DFT results

formula & symmetry & system & method & remark & ²⁷Al isotropic hyperfine coupling constant [MHz] & ²⁷Al anisotropic hyperfine constant b (A∥ = a + 2b) [MHz] \\
\hline
wurtzite AlN & #186 & C$_{N}$–Ca$_{Al}$, charge +1, spin 1/2, about Cs symmetry, nucleus: Al with 4 N at 1.85 to 1.91 Å, 1.91 Å from the atom with the most spin, mean of 2 alike & HSE06 & this charge is never the stable one; the isotropic part lacks core polarization & -28.1 & 0.94 \\
alpha-Al$_{2}$O$_{3}$ & #167 & La$_{Al}$–Y$_{Al}$, charge +1, spin 1/2, about C1 symmetry, nucleus: Al with 6 O at 1.84 to 1.97 Å, 1.87 Å from the atom with the most spin & r2SCAN on HSE06 geometries & the isotropic part lacks core polarization & -9.70 & 0.60 \\